First-principles data

Task: estimate the r2SCAN with semicore states result for a Zn atom (bonded to 4 O at 1.91 to 2.06 Å) in low-density non-crystalline InGaZnO4 (mass density 5.24 g/cm³) (pristine structure from quench run 4) (remark: such values missed their lab check; a learned potential made the glass).
Answer: ⁶⁷Zn quadrupole coupling constant (C_Q) 21.5 MHz